Simulation summary

compound  space group  case  method  remark  result
β-Si3N4(0001) with 6.0 NH2 and 6.0 NH per nm² after 4.0 NH2 per nm² were exchanged for F  -  one impact of a neutral 25 eV Ar atom, incident along the normal, aimed at a point 0.1 Å from the highest Si atom, on a line that passes 0.54 Å from H 0.8 Å above the top and 0.95 Å from N at the top, slab at 0 K, at the moment of the greatest force on the projectile  RPBE on r2SCAN geometries  not checked against measurements; one trajectory, not a mean  relative potential energy (reference: substrate at rest, projectile far from the surface) 15.68 eV
HfO2(001) (monoclinic, fluorinated, bridging F: 7.6 nm⁻²)  -  surface Hf atom (bonded to 4 O and 2 F, and to F of the adsorbate; 1.1 Å below the adsorbate-free surface's top heavy atom) beside intact adsorbed CHF3, coverage 0.95 per nm²  HSE06 ΔSCF on r2SCAN+rVV10 geometries  its lab check passed, but had no case like this; one of several forms of this termination; the surface is metastable, as it has a lower form; less sure for a transition metal in a compound  ΔBE(Hf 4f7/2) vs. the substrate peak 0.25 eV
Si2N2O (amorphous, surface groups per nm²: 1.7 NH2, 3.4 OH, 3.4 NH)  -  etch step (*N)(*O)2Si(NH2) + H2O(g) → (*N)(*O)Si(NH2)(OH) + *OH (H2O breaking the Si-O back bond), at the Si that starts bonded to O at 1.63, O at 1.64, N at 1.71 and N at 1.72 Å, whose 1.63 Å bond breaks, 1.18 nm² cell  transition-state theory on HSE06-D3(BJ)//r2SCAN+rVV10  r2SCAN+rVV10 missed its lab check on barriers; a higher saddle may lie on the way; its edge-sharing tetrahedra may be unusually reactive; one patch of a glass that a learned potential made; one site of one small amorphous model; the surface is metastable, as it has a lower form  log10(r/s⁻¹) for barrier crossing per vacant site from the gas at 1 Torr and 250 °C -5.8; log10(r/s⁻¹) for barrier crossing per vacant site from the gas at 1 Torr and 600 °C -2.7; decadic logarithm of the barrier-crossing rate constant in s⁻¹ from the adsorbed state at 25 °C -13.9; decadic logarithm of the barrier-crossing rate constant in s⁻¹ from the adsorbed state at 250 °C -2.6; decadic logarithm of the barrier-crossing rate constant in s⁻¹ from the adsorbed state at 600 °C 3.4
alpha-quartz SiO2  P3221  Mg on Si's site next to interstitial Cu, in its lowest form at each charge  DD-r2SCAN  not checked against measurements  lowest eigenvalue of the elastic dipole tensor in charge state -1, with the Fermi level at the VBM (positive for lattice expansion) 3.2 eV; intermediate principal value of the force dipole tensor (elastic dipole, positive for dilation of the crystal) in the -1 charge state, EF at the valence band top 3.8 eV; highest principal component of the elastic dipole tensor, P_max (charge state -1, Fermi level at the valence band maximum, positive for expansion of the host) 12.5 eV
aluminium nitride  -  O(N)-Zr(Al), charge 0, spin 1, about Cs symmetry, nucleus: O with 3 Al at 1.82 to 1.97 Å and 1 Zr at 2.21 Å, part of the defect, 2.21 Å from the atom with the most spin  r2SCAN on HSE06 geometries  the ground state is unsure  ¹⁷O quadrupolar coupling constant CQ 1.66 MHz; atomic spin population (Voronoi partitioning) 0.125 electrons
N2H4* dissociating to NH2NH* + H* on Ir(111) at 2.5 Me-amd/nm²  -  1.61 nm² cell, Me-amd: N,N'-dimethylacetamidinate  rev-vdW-DF2  this method missed its lab check on clean surfaces' barriers; the clean surface's cell may differ in width  transition-state destabilization relative to the clean surface, both energies referenced to the gas (positive = less stable) 0.47 eV
an As dangling bond (backed by one Al, one Ga and one In) near the interface of Al2O3 on As-terminated In0.5Ga0.5As(001)  -  1.1 Å into the In0.5Ga0.5As from interface 1, the upper As-terminated (001) face of In0.5Ga0.5As against Al2O3, total charge 0, reaction: among the atoms of As• + NH3, a step that breaks As-As and N-H and forms As-H and As-N  HISS  one path at one site in one model; a more direct path may be much lower; an end point may not be fully relaxed; not checked against measurements  activation energy of the forward reaction 1.26 eV; reverse barrier 0.52 eV
SiH3SiH2 adsorbed on Ru(0001) precovered with 5.9 Cl per nm²  -  1.02 nm² cell  rev-vdW-DF2  an adsorbate has partly split  smallest bond length between Si of the adsorbate and Ru of the surface 2.33 Å; smallest bond length between H of the adsorbate and Ru of the surface 1.68 Å; longest silicon-hydrogen bond length in the adsorbate 1.85 Å; intra-adsorbate Si–Si bond length 2.80 Å
substitutional Sn on the Rh site at the Σ3 (111)[1-10] symmetric tilt grain boundary of CsCl-type RhAl  -  one solute atom per 0.61 nm²  RPBE  not checked against measurements; the solute relaxes over 1 Å off that site  min E_seg vs. substitutional solute in bulk RhAl (E_seg < 0: segregation favored) -2.25 eV
Pca2₁ HfO2 with 3.12% Be on cation sites, compensated by vacancies on 1.56% of O sites  -  (111) film at +2% biaxial strain, one quasi-random Hf31BeO63 cell, uniform polarization reversal with oxygen crossing the cation planes, through Pbcm  HSE06 on r2SCAN+rVV10 geometries  -  calculated E_gap (at the transition state) 4.94 eV
amorphous Ta39Al14N47 with one Ta atom replaced by La  -  mean over sites  DFT (r2SCAN)  not checked against measurements; a learned potential made the glass; sites were chosen for an easy hop of the host's atom  migration barrier into a neighboring Ta vacancy 0.97 eV
beta-Ga2O3  C2/m  Ca on Ga's site next to Hf on Ga's site, in its lowest form at each charge  hybrid DFT (HSE06)  the supercell may bias an open shell's anisotropy; it may have changed its form; not checked against measurements  change in defect formation energy at -2% biaxial strain in the (001) plane for charge state +1, with the Fermi level at the VBM 636 meV